{"compound": "Y2PdSn3", "space_group": "Cm", "method": "r2SCAN meta-GGA", "unscreened plasma energy of free electrons [eV]": 3.05, "least unscreened plasma energy over polarisations [eV]": 2.77, "lowest plasmon [eV]": 13.68, "sunlight absorbed by an opaque piece [%]": 42, "daylight through a 10 nm film [%]": 21, "width of hyperbolic range [eV]": 0.00}
{"compound": "TiRhPdSn", "space_group": "I-4m2", "method": "r2SCAN meta-GGA", "unscreened plasma energy of free electrons [eV]": 1.85, "least unscreened plasma energy over polarisations [eV]": 1.59, "lowest plasmon [eV]": 13.75, "sunlight absorbed by an opaque piece [%]": 47, "daylight through a 10 nm film [%]": 20, "width of hyperbolic range [eV]": 0.00}